compound	system	method	remark	nuclear quadrupole coupling constant C_Q of ²H [MHz]	quadrupolar asymmetry
underdense amorphous InGaZnO₄ of density 5.53 g/cm³	H atom (neighbours Ga at 1.62 Å (which has 3 O), In at 2.11 Å (5 O); nearest O at 2.73 and 2.77 Å) at an O vacancy holding two H (charge +2; as one H on metal and a hydroxyl; the missing O was bonded to 3 In and 1 Ga; nearest metals Ga at 1.9 Å, In at 2.3 Å, In at 2.4 Å, In at 2.6 Å and In at 3.5 Å)	DFT (r2SCAN)	such values missed their lab check, which had only other elements; a learned potential made the glass; includes a lasting rearrangement of the glass	0.065	0.24